Calculated properties

Mn at the Σ3 (112)[1-10] symmetric tilt grain boundary in fcc Rh, most stable site, one solute atom per 0.71 nm² by r2SCAN -> minimum Mn-Rh distance from the solute 2.65 Å, Bader partial charge of the Mn impurity atom 0.90 e, Hirshfeld magnetic moment of the manganese solute 3.65 Bohr magnetons, manganese solute atomic volume from Voronoi analysis 13.7 Å³
Mn at the Rh(111)/β-Si₃N₄(0001) coincidence interface, most stable site, solute coverage 1 atom per 1.56 nm², 25:3 coincidence cell, 30° rotation, Si₃N₄ strained 2% and 2% by r2SCAN (remark: an idealized interface, with no sites tried inside the Si3N4) -> minimum Mn-Rh distance from the solute 2.62 Å, minimum Mn-N distance from the solute 2.93 Å, minimum Mn-Si distance from the solute 2.97 Å, Bader partial charge of the Mn impurity atom 0.95 e, Hirshfeld magnetic moment of the manganese solute 4.03 Bohr magnetons, manganese solute atomic volume from Voronoi analysis 15.4 Å³
Mn substituting for Al at the Σ3 (111)[11̄0] symmetric tilt grain boundary in RhAl with the CsCl structure, ground-state solute position, one solute per 0.61 nm² of boundary by r2SCAN -> minimum Mn-Rh distance from the solute 2.60 Å, minimum Mn-Al distance from the solute 2.82 Å, Hirshfeld magnetic moment of the manganese solute 3.91 Bohr magnetons, manganese solute atomic volume from Voronoi analysis 13.7 Å³